Within r²SCAN, RhCu7 in Fm-3m is found to have a Rh-4d N(EF) per eV per Rh atom of 0.81 and a Cu-3d N(EF) per eV per Cu atom of 0.18.
Within r²SCAN, TiPd₃Sn in Cmcm is found to have a Ti-3d N(EF) per eV per Ti atom of 0.92, a Pd-4d N(EF) per eV per Pd atom of 0.16, a Sn-5s N(EF) per eV per Sn atom of 0.020 and a Sn-5p N(EF) per eV per Sn atom of 0.29.
Within r2SCAN+rVV10, La₃SbTe₂ in P3̄m1 is found to have a La-5d N(EF) per eV per La atom of 0.75, a La-4f N(EF) per eV per La atom of 0.16, a Sb-5s N(EF) per eV per Sb atom of 0.002, a Sb-5p N(EF) per eV per Sb atom of 0.083, a Te-5s N(EF) per eV per Te atom of 0.004 and a Te-5p N(EF) per eV per Te atom of 0.065.
Within r²SCAN, PuOs₂Si₂ in I4/mmm is found to have a Pu-6d N(EF) per eV per Pu atom of 0.55, a Pu-5f N(EF) per eV per Pu atom of 1.34, an Os-5d N(EF) per eV per Os atom of 0.65 and a Si-3p N(EF) per eV per Si atom of 0.17.